First-principles data

tetragonal SrCa₂Au₃ (space group P4/mmm, #123) / DFT-PBEsol / bulk resistivity at room temperature: 13.4 micro-ohm cm
rhombohedral PtPdCoNi₃ (space group R3m, #160) / DFT (r2SCAN) / density: 12.13 g/cm3 / average nearest-neighbor distance: 2.455 Å / a: 4.728 Å / c-axis lattice parameter: 11.38 Å / mean nearest-neighbour (NN) distance of nickel for a coordination number of 6: 2.355 Å / mean nearest-neighbour (NN) distance of cobalt for a coordination number of 6: 2.337 Å
hexagonal HfCu₂ (space group P6/mmm, #191) / RPA@r2SCAN / formation energy: -0.11 eV per atom
tetragonal TiRhCuSi₂ (space group I-4m2, #119) / PET-OMat-S (machine-learned potential) / average volume per atom: 14.2 Å³ per atom
rhombohedral FrKI₂ (space group R-3m, #166), +3% (0001) biaxial strain / DFT (r2SCAN) / strain along the (0001) plane normal: -3.479 %
rhombohedral LaZnPO (space group R-3m, #166), -3% [11-20] uniaxial strain / hybrid DFT (HSE06) / lowest zone-center optical phonon frequency (negative if imaginary): 78.12 cm^-1
trigonal CsLiCdS₂ (space group P3m1, #156) / PET-MAD-S 1.6 (machine-learned potential) / K0: 35 GPa
orthorhombic AgAuCuZn (space group Pmmm, #47) / DFT (r2SCAN) / formation energy: -0.08 eV per atom
rhombohedral RbLi₂SbBr₆ (space group R-3, #148) / vdW-DF-cx / electron band mass: 0.82 m0
tetragonal MgLaCu (space group P4/nmm, #129) / DFT-PBEsol / (ρλ)_ab: 11.69 10⁻¹⁶ Ω m² / product of resistivity and electron mean free path along the c direction: 34.60 10⁻¹⁶ Ω m² / Hill-averaged Poisson ratio: 0.373
trigonal CMn₂ (space group P-3m1, #164) / hybrid DFT (HSE06) / net magnetic moment μ: 1.99 μB/atom
orthorhombic Cd₄S₃Te (space group Amm2, #38) / DFT-PBEsol / formation energy: -0.54 eV per atom